zinc at a Σ3 (112)[11̄0] symmetrical tilt grain boundary in face-centered cubic rhodium, substitutional solute on the Rh site, 5.65 atoms nm⁻²; LAK + Landauer transport (remark: the same calculation in r2SCAN missed its lab check on pure metals' clean boundaries; may not be converged); impurity-induced excess boundary resistance (resistance × area) 0.185 fΩ m²; AR 0.532 fΩ m²; mean electron reflection probability 55.4 %; Landauer conductance divided by cross-sectional area 1.041 ×10¹⁵ S/m²
Zn-decorated Σ19 (116)/[11̄0] STGB in BCC Mo, substitutional solute on the Mo site, 1.63 atoms nm⁻²; LAK + Landauer transport (remark: the same calculation in r2SCAN missed its lab check on pure metals' clean boundaries; may not be converged); impurity-induced excess boundary resistance (resistance × area) 0.001 fΩ m²; AR 0.898 fΩ m²; mean electron reflection probability 51.7 %; Landauer conductance divided by cross-sectional area 0.5752 ×10¹⁵ S/m²
B impurity at the bcc W Σ9 (221)[11̄0] symmetric tilt GB, substitutional solute on the W site, 1.11 atoms nm⁻²; LAK + Landauer transport (remark: the same calculation in r2SCAN missed its lab check on pure metals' clean boundaries; may not be converged); impurity-induced excess boundary resistance (resistance × area) 0.19 fΩ m²; AR 2.36 fΩ m²; mean electron reflection probability 63.1 %; Landauer conductance divided by cross-sectional area 0.2672 ×10¹⁵ S/m²
oxygen at a Σ3 (112)[11̄0] symmetrical tilt grain boundary in face-centered cubic iridium, solute in interstitial positions, 2.76 per nm² of boundary area; LAK + Landauer transport (remark: the same calculation in r2SCAN missed its lab check on pure metals' clean boundaries; may not be converged); impurity-induced excess boundary resistance (resistance × area) -0.005 fΩ m²; AR 0.598 fΩ m²; mean electron reflection probability 54.1 %; Landauer conductance divided by cross-sectional area 0.9038 ×10¹⁵ S/m²
B impurity at the Σ17 (410)/[001] symmetric tilt boundary of fcc Cu, solute in interstitial positions, 3.79 per nm² of boundary area; LAK + Landauer transport (remark: the same calculation in r2SCAN missed its lab check on pure metals' clean boundaries; may not be converged); impurity-induced excess boundary resistance (resistance × area) 0.186 fΩ m²; AR 0.319 fΩ m²; mean electron reflection probability 26.5 %; Landauer conductance divided by cross-sectional area 0.8317 ×10¹⁵ S/m²
symmetric Σ5 [001] tilt grain boundary on the (210) plane of CsCl-type RuAl containing Mn in place of Al, with 2.51 solute atoms per square nanometre; LDA + Landauer transport (remark: the same calculation in r2SCAN missed its lab check on pure metals' clean boundaries; what a magnetic solute adds depends strongly on the functional; may not be converged); impurity-induced excess boundary resistance (resistance × area) 0.21 fΩ m²; AR 1.89 fΩ m²; mean electron reflection probability 71.7 %; Landauer conductance divided by cross-sectional area 0.3792 ×10¹⁵ S/m²
Ag guest atoms at the symmetric (112̄1)[11̄00] tilt boundary of hcp Ru, substitutional solute on the Ru site, 1.19 atoms nm⁻²; PBEsol + Landauer transport (remark: the same calculation in r2SCAN missed its lab check on pure metals' clean boundaries; may not be converged); impurity-induced excess boundary resistance (resistance × area) 0.080 fΩ m²; AR 0.478 fΩ m²; mean electron reflection probability 42.7 %; Landauer conductance divided by cross-sectional area 0.8939 ×10¹⁵ S/m²
Al substituting for Si at the (101) twin boundary in MnP-type NiSi, 1.98 solute atoms per nm²; PBEsol + Landauer transport (remark: the same calculation in r2SCAN missed its lab check on pure metals' clean boundaries; a lower structure may exist; may not be converged); impurity-induced excess boundary resistance (resistance × area) 0.36 fΩ m²; AR 1.96 fΩ m²; mean electron reflection probability 55.4 %; Landauer conductance divided by cross-sectional area 0.2819 ×10¹⁵ S/m²
Co substituting for Si at the (113) twin boundary in C54 TiSi2, 2.79 solute atoms per nm², with a the shortest axis and c the longest; r2SCAN + Landauer transport (remark: this method missed its lab check on pure metals' clean boundaries; the solute changed the boundary's structure; may not be converged); impurity-induced excess boundary resistance (resistance × area) -0.010 fΩ m²; AR 1.66 fΩ m²; mean electron reflection probability 50.0 %; Landauer conductance divided by cross-sectional area 0.3004 ×10¹⁵ S/m²